With r²SCAN, we obtain for a rhenium-on-manganese substitution in MnRbO4 (Pnma, orthorhombic) (site fraction 1/4) a substitution energy of -2.62 eV.